formula & system & theory & remark & result \\
\hline
bare Cu(111) surface & ordered monolayer of the carboxylic acid C8H8O2 (R-COOH → RCOO* + ½ H2, R = benzyl) & BEEF-vdW on rev-vdW-DF2 geometries & not checked against measurements; a small difference, which magnifies errors & grafting energy per additional molecule between grafting densities of 3.64 and 4.55 nm⁻² (negative = favourable) -0.8 eV; grafting energy per additional molecule between grafting densities of 4.55 and 5.21 nm⁻² (negative = favourable) 4.0 eV \\
bare Ir(111) surface & ordered monolayer of the alkyne C6H10 (R-C≡CH → RCC* + ½ H2, R = butyl) & rev-vdW-DF2 & not checked against measurements; a thicker slab probably binds a little more strongly; a small difference, which magnifies errors & grafting energy per additional molecule between grafting densities of 3.93 and 4.49 nm⁻² (negative = favourable) -1.1 eV; grafting energy per additional molecule between grafting densities of 4.49 and 5.24 nm⁻² (negative = favourable) -1.0 eV \\
bare Mo(110) surface & ordered monolayer of the alcohol C4H10O (R-OH → RO* + ½ H2, R = butyl) & rev-vdW-DF2 & not checked against measurements; a small difference, which magnifies errors & grafting energy per additional molecule between grafting densities of 3.58 and 4.09 nm⁻² (negative = favourable) -1.5 eV; grafting energy per additional molecule between grafting densities of 4.09 and 4.77 nm⁻² (negative = favourable) -1.4 eV \\
unfunctionalized GaN(10-10) & ordered monolayer of the phosphonic acid C12H27O3P (R-PO(OH)2 → RPO3H* + H*, R = dodecyl, H* on a surface anion) & r2SCAN+rVV10 on rev-vdW-DF2 geometries & not checked against measurements; a small difference, which magnifies errors; at one density or more, protons moved, so the layer isn't quite the equation's product & grafting energy per additional molecule between grafting densities of 2.43 and 3.04 nm⁻² (negative = favourable) -6.8 eV; grafting energy per additional molecule between grafting densities of 3.04 and 4.06 nm⁻² (negative = favourable) -2.8 eV \\